According to DFT-r2SCAN, N on O's site near the interface of amorphous HfO2 on amorphous In3GaZn2O8 (2.6 Å into the amorphous In3GaZn2O8 from interface 1) (remark: one site in one model; the glass itself may hold the carrier; includes a wider rearrangement of the stack; its depth differs with its charge; the same calculation in HSE06 missed its lab check) has a +5/+4 trap level above the valence band edge of amorphous In$_3$GaZn$_2$O$_8$ of 0.60 eV and a +4/-1 trap level above the valence band edge of amorphous In$_3$GaZn$_2$O$_8$ of 0.84 eV.
At the HISS level, nitrogen substituting for oxygen near the interface of amorphous Al$_2$O$_3$ on amorphous In$_3$GaZn$_2$O$_8$ (0.1 Å into the amorphous In3GaZn2O8 from interface 1) (remark: one site in one model; the glass itself may hold the carrier; includes a wider rearrangement of the stack; an unsure charge correction; its depth differs with its charge; the same calculation in HSE06 missed its lab check) shows a +4/+3 trap level above the valence band edge of amorphous In$_3$GaZn$_2$O$_8$ of 2.38 eV, a +4/-1 trap level above the valence band edge of amorphous In$_3$GaZn$_2$O$_8$ of 2.60 eV and a +3/-1 trap level above the valence band edge of amorphous In$_3$GaZn$_2$O$_8$ of 2.66 eV.